Relaxed structures from a DFT study of the reaction O-H* + VO(OiPr)3 → O-V(OH)(OiPr)3* (addition across a double bond) on α-cristobalite SiO2(101) with 4.9 single silanols per nm²

They can include metastable forms and reference structures, such as a clean host or a free molecule. Learned potentials proposed many of the starting structures, and made any amorphous part.

A slab (C9H37O68Si32V), relaxed in r2SCAN+rVV10 with the first 40 atoms held:
147
Lattice="12.8567 0 0 -2.0524 12.6918 0 0 0 27.5" pbc="T T F"
H 7.08 2.814 6
H 3.353 5.987 6
H -0.375 9.16 6
H 8.755 12.333 6
H 1.73 0.184 6.474
H 10.859 3.357 6.474
H 7.132 6.53 6.474
H 3.405 9.703 6.474
O 5.86 1.102 7.332
O 2.133 4.275 7.332
O 11.262 7.448 7.332
O 7.535 10.621 7.332
Si 6.589 2.542 7.355
Si 2.862 5.715 7.355
Si -0.866 8.888 7.355
Si 8.264 12.061 7.355
Si 2.254 0.295 7.843
O 9.267 0.518 7.773
Si 11.383 3.467 7.843
O 5.539 3.691 7.773
Si 7.656 6.64 7.843
O 1.812 6.864 7.773
Si 3.929 9.813 7.843
O 10.941 10.037 7.773
O 0 2.816 7.898
O 9.129 5.989 7.898
O 5.402 9.162 7.898
O 1.675 12.335 7.898
Si 5.232 0.017 8.345
O 2.383 1.84 8.29
Si 1.505 3.19 8.345
O 11.512 5.013 8.29
Si 10.634 6.363 8.345
O 7.785 8.186 8.29
Si 6.907 9.536 8.345
O 4.058 11.358 8.29
O 7.806 2.577 8.414
O 4.078 5.75 8.414
O 0.351 8.923 8.414
O 9.481 12.096 8.414
Si 9.11 1.721 8.847
Si 1.65 8.066 8.846
Si 10.777 11.24 8.846
O 10.407 2.681 8.86
Si 5.376 4.89 8.855
O 6.678 5.847 8.864
O 2.953 9.02 8.867
O -0.772 12.188 8.865
O 5.271 0.626 9.841
O 1.543 3.86 9.807
O 10.645 7.009 9.826
O 6.909 10.145 9.838
O 8.965 1.133 10.341
O 5.18 4.305 10.35
O 1.446 7.489 10.343
O 10.544 10.673 10.339
O 0.152 2.15 11.208
Si 4.649 0.396 11.31
Si 0.896 3.586 11.251
O 9.175 5.402 11.28
Si 9.996 6.794 11.287
Si 6.289 9.951 11.314
O 1.799 11.674 11.311
O 5.477 8.549 11.379
O 3.625 1.603 11.629
O -0.153 4.759 11.605
O 5.303 11.188 11.638
O 9.018 8.022 11.651
Si 11.09 10.874 11.845
Si 9.472 1.402 11.857
Si 5.689 4.498 11.878
Si 1.946 7.65 11.868
O -0.308 10.198 11.981
O 10.936 0.774 12.126
O 7.158 3.866 12.079
O 3.421 7.05 12.085
O 9.599 2.978 12.17
O 5.813 6.066 12.246
O -1.592 12.431 12.234
O 2.055 9.22 12.294
O 5.806 0.412 12.438
Si 12.49 1.124 12.357
O 2.072 3.625 12.357
Si 8.687 4.297 12.365
O 11.183 6.771 12.389
Si 4.961 7.421 12.426
O 7.48 9.984 12.401
Si 1.199 10.609 12.368
Si -0.375 5.883 12.75
O 8.408 0.684 12.826
Si 3.368 2.74 12.755
O 0.912 6.866 12.83
Si 8.802 9.149 12.8
Si 5.136 12.321 12.796
O 4.655 3.719 12.855
O 10.081 10.138 12.865
O -0.11 1.81 13.814
O 8.81 4.88 13.872
H 2.872 9.548 13.888
O 1.334 11.187 13.866
O 5.197 7.906 13.955
H 0.817 1.817 14.104
O 2.939 2.053 14.161
H 9.694 5.085 14.199
O -0.695 5.172 14.177
H -0.42 4.254 14.28
O 8.656 8.511 14.281
O 5.103 11.664 14.265
H 4.597 8.553 14.364
H 4.494 10.91 14.41
H 3.422 1.273 14.503
H 7.83 8.054 14.471
H 0.073 8.539 14.601
O 3.24 9.802 14.75
H -0.823 10.844 14.806
H 11.187 8.485 14.914
H 6.224 1.872 15.034
C -0.702 8.759 15.336
O 4.275 0.177 15.628
V 2.083 11.096 15.555
C -0.7 10.228 15.703
C 6.209 1.556 16.079
H 6.879 0.703 16.189
H -0.522 8.148 16.223
H 4.142 2.053 16.332
H 10.115 10.37 16.301
O 0.588 10.555 16.264
C 4.804 1.199 16.514
H 5.708 10.928 16.548
H 6.58 2.383 16.688
C 11.098 10.589 16.723
H 4.112 9.021 16.774
O 3.088 10.751 16.941
H -1.713 11.649 16.974
C 4.061 9.869 17.469
C 5.413 10.559 17.53
H 11.226 10.001 17.633
H 6.167 9.852 17.878
C 4.696 0.818 17.977
H 3.699 0.441 18.211
H 5.384 11.398 18.228
H 5.429 0.065 18.257
H 4.874 1.713 18.576
H 2.585 8.932 18.737
C 3.568 9.393 18.825
H 4.265 8.659 19.233
H 3.501 10.232 19.52

A slab (C9H37O68Si32V), relaxed in r2SCAN+rVV10 with the first 40 atoms held:
147
Lattice="12.8567 0 0 -2.0524 12.6918 0 0 0 27.5" pbc="T T F"
H 7.08 2.814 6
H 3.353 5.987 6
H -0.375 9.16 6
H 8.755 12.333 6
H 1.73 0.184 6.474
H 10.859 3.357 6.474
H 7.132 6.53 6.474
H 3.405 9.703 6.474
O 5.86 1.102 7.332
O 2.133 4.275 7.332
O 11.262 7.448 7.332
O 7.535 10.621 7.332
Si 6.589 2.542 7.355
Si 2.862 5.715 7.355
Si -0.866 8.888 7.355
Si 8.264 12.061 7.355
Si 2.254 0.294 7.843
O 9.266 0.518 7.774
Si 11.383 3.467 7.843
O 5.539 3.691 7.774
Si 7.656 6.64 7.843
O 1.812 6.864 7.774
Si 3.929 9.813 7.843
O 10.942 10.037 7.774
O 0 2.816 7.898
O 9.129 5.989 7.898
O 5.402 9.162 7.898
O 1.675 12.335 7.898
Si 5.232 0.017 8.345
O 2.383 1.84 8.29
Si 1.505 3.19 8.345
O 11.512 5.013 8.29
Si 10.634 6.363 8.345
O 7.785 8.186 8.29
Si 6.907 9.536 8.345
O 4.058 11.358 8.29
O 7.806 2.577 8.414
O 4.078 5.75 8.414
O 0.351 8.923 8.414
O 9.48 12.096 8.414
Si 9.11 1.72 8.848
Si 1.65 8.066 8.846
Si 10.776 11.239 8.844
O 10.407 2.681 8.861
Si 5.376 4.89 8.855
O 6.678 5.847 8.864
O 2.953 9.02 8.867
O -0.772 12.187 8.866
O 5.272 0.629 9.84
O 1.542 3.854 9.811
O 10.648 7.009 9.826
O 6.908 10.147 9.838
O 8.967 1.132 10.342
O 5.179 4.304 10.348
O 1.447 7.489 10.342
O 10.538 10.666 10.334
O 0.156 2.145 11.22
Si 4.654 0.393 11.31
Si 0.902 3.58 11.259
O 9.191 5.39 11.277
Si 10.003 6.786 11.287
Si 6.296 9.944 11.316
O 1.804 11.671 11.3
O 5.487 8.541 11.374
O 3.63 1.598 11.639
O -0.142 4.757 11.617
O 9.017 8.008 11.651
O 5.305 11.173 11.657
Si 11.095 10.861 11.835
Si 9.478 1.394 11.858
Si 5.696 4.495 11.873
Si 1.953 7.649 11.865
O -0.3 10.184 11.954
O 10.942 0.763 12.123
O 7.166 3.861 12.067
O 3.427 7.044 12.078
O 9.606 2.968 12.179
O 5.823 6.062 12.243
O -1.585 12.417 12.226
O 2.068 9.22 12.29
O 5.811 0.404 12.437
Si 12.496 1.109 12.36
O 2.078 3.615 12.364
Si 8.693 4.289 12.362
O 11.19 6.77 12.387
Si 4.967 7.415 12.421
O 7.491 9.977 12.399
Si 1.202 10.603 12.35
O 8.415 0.675 12.827
Si 3.378 2.737 12.764
Si -0.367 5.887 12.755
O 0.919 6.872 12.833
Si 8.81 9.138 12.799
Si 5.14 12.316 12.804
O 4.662 3.721 12.853
O 10.093 10.121 12.86
O -0.106 1.775 13.826
O 8.806 4.879 13.867
H 2.864 9.532 13.896
O 1.319 11.179 13.851
O 5.199 7.9 13.95
H 0.819 1.779 14.119
O 2.964 2.064 14.18
H 9.688 5.077 14.202
O -0.692 5.189 14.187
H -0.385 4.285 14.316
O 8.666 8.503 14.282
O 5.108 11.679 14.284
H 4.592 8.535 14.364
H 4.499 10.929 14.436
H 7.847 8.033 14.469
H 3.48 1.32 14.551
H 0.044 8.505 14.695
H -0.844 10.821 14.739
O 3.216 9.79 14.764
H 11.15 8.476 14.964
H 5.472 2.588 15.24
H 6.73 1.339 15.375
C -0.75 8.771 15.395
V 2.051 11.073 15.542
O 4.369 0.147 15.578
C -0.75 10.259 15.673
C 5.977 1.903 15.924
H 10.052 10.449 16.208
O 0.526 10.621 16.242
H -0.597 8.213 16.321
C 4.992 0.966 16.593
C 11.025 10.689 16.64
H 3.36 2.373 16.731
H 6.481 2.5 16.687
H 4.376 9.288 16.691
H 5.571 11.475 16.761
H -1.786 11.763 16.823
O 3.032 10.766 16.963
H 5.527 0.278 17.254
C 3.904 1.679 17.374
C 4.13 10.027 17.464
H 11.126 10.162 17.59
C 5.319 10.947 17.681
H 3.2 0.96 17.796
H 6.184 10.358 17.989
H 4.352 2.245 18.192
H 2.826 8.673 18.527
H 5.102 11.673 18.468
C 3.684 9.314 18.729
H 4.499 8.697 19.109
H 3.409 10.04 19.495
